* the gas-phase dissociative ionization e⁻ + IrMe(CO)2 → IrMe(CO) + CO⁺ + 2 e⁻: PBE0-D3(BJ)//ωB97X-D3(BJ) (remark: not checked against measurements) thermochemical threshold energy at 0 K 16.16 eV
* the gas-phase dissociative ionization e⁻ + TiF(OH) → TiF + OH⁺ + 2 e⁻: r²SCAN-D4//ωB97X-D3(BJ) (remark: not checked against measurements) thermochemical threshold energy at 0 K 18.16 eV
* electron-induced heterolytic cleavage POI2 → PI2⁺ + O⁻ in the gas phase: ωB97M-V//ωB97X-D3(BJ) (remark: not checked against measurements) thermochemical threshold energy at 0 K 11.50 eV
* dissociative ionization of gaseous Si(O)H(OH) into SiH(OH) + O⁺ + 2 e⁻ by electron impact: r²SCAN-D4//ωB97X-D3(BJ) (remark: not checked against measurements) thermochemical threshold energy at 0 K 20.14 eV
* gas-phase dissociative electron attachment e⁻ + NbCl4(NHMe) → NbCl4⁻ + NHMe: B2GP-PLYP-D3(BJ)//ωB97X-D3(BJ) (remark: not checked against measurements) thermochemical threshold energy at 0 K 0.31 eV
* the gas-phase dissociative electron attachment e⁻ + FeBr(CO)4 → Fe(CO)4⁻ + Br: PBE0-D3(BJ)//ωB97X-D3(BJ) (remark: not checked against measurements) thermochemical threshold energy at 0 K 0.47 eV
* gas-phase dissociative electron attachment e⁻ + Se(SiMe3)F → SeF + SiMe3⁻: CCSD(T)//ωB97X-D3(BJ) (remark: not checked against measurements) thermochemical threshold energy at 0 K 2.44 eV
* electron-impact cracking of TeOF4 gas to TeF4⁺ + O + 2e⁻: r²SCAN-D4//ωB97X-D3(BJ) (remark: not checked against measurements) thermochemical threshold energy at 0 K 13.85 eV
* the gas-phase dissociative electron attachment e⁻ + In(SH) → In + SH⁻: PBE0-D3(BJ)//ωB97X-D3(BJ) (remark: not checked against measurements) thermochemical threshold energy at 0 K 1.00 eV
* dissociative attachment process e + AsOBr3 → O + AsBr3⁻ in the gas phase: CCSD(T)//ωB97X-D3(BJ) (remark: not checked against measurements) thermochemical threshold energy at 0 K 1.16 eV
* electron-impact cracking of TaCl4Br gas to TaCl4⁺ + Br + 2e⁻: r²SCAN-D4//ωB97X-D3(BJ) (remark: not checked against measurements) thermochemical threshold energy at 0 K 10.13 eV
* gas-phase dissociative ionization e⁻ + Ti(SiMe3)Cl3 → TiCl3 + SiMe3⁺ + 2 e⁻: PBE0-D3(BJ)//ωB97X-D3(BJ) (remark: not checked against measurements) thermochemical threshold energy at 0 K 8.07 eV